Simulation summary

Crystal, Symmetry, Method, "Mean atomic volume at T = 300 K (r²SCAN, lattice vibrations included) [Å³/atom]"
rocksaline MgWN2, -, "r²SCAN, at 300 K with vibrations", 9.77
rhombohedral Pb3CdRu4O14, R-3m, "r²SCAN, at 300 K with vibrations", 12.47